Simulation summary

According to r2SCAN with HSE06 band edges, H in an interstitial position (H(i)) in ErMoO4F (#14) has a luminescence band width at 300 K for capture of a hole by the defect with charge 0 of 0.79 eV.